amorphous TeO2, reaction Te-O + HF → Te-F + H-O of one molecule with one Te-O bond, lowest found in a search over such bonds by PBE0-D3(BJ) on r2SCAN+rVV10 geometries (remark: barely checked against measurements; a learned potential made the glass; probably about 0.2 eV too low, to judge by coupled cluster on molecules; the molecule may have easier ways to react) → E_TS (vs. free gas + empty glass) -0.14 eV
gas-phase reaction HN(CH3)2 + SiCl(OSiH3)3 → HCl + Si(OSiH3)3(N(CH3)2), second reactant: a molecular model of a chloride; surface modeled: silica by transition-state theory with Eckart tunneling on ωB97M-V//ωB97X-D3(BJ) (remark: not checked against measurements; overstated, as the saddle lies below the reactants) → log10 of the fraction of collisions leading to reaction at 100 °C (high-pressure limit) -8.4, log10 of the fraction of collisions leading to reaction at 200 °C (high-pressure limit) -8.1, log10 of the fraction of collisions leading to reaction at 300 °C (high-pressure limit) -7.9, log10 of the fraction of collisions leading to reaction at 400 °C (high-pressure limit) -7.7
GaP (gallium phosphide), Sb_{Ga} center, net spin 0 μB at charge +2 and 1 μB at charge +1 by r²SCAN (remark: such values missed their lab check) → 0 K emission peak width (FWHM) for capture of a CBM electron by the +2 charge state 0.19 eV, emission FWHM at 0 K for hole capture in charge state +1 0.19 eV
α-cristobalite SiO₂(101) surface with 4.9 single silanol groups per nm², band of the Si-O stretch of O bonded to Hf and Si (mixed with the Hf-O stretch of O bonded to Hf and Si; one mode per cell) at the reacting site after the step O-Hf(C5H5)(NMe2)2* → O-HfH(C5H5)(NMe2)* + MeN=CH2 (earlier: HfCp(NMe2)3 binds at O-H and loses NMe2 as HNMe2), 1.6 nm² cell by r2SCAN+rVV10 (remark: the product may have lower forms) → average length of the stretching bonds 1.606 angstrom, axial component of the bond's Cartesian interatomic force constant 26.3 eV/Å², contribution of the assigned motion to the band 71 %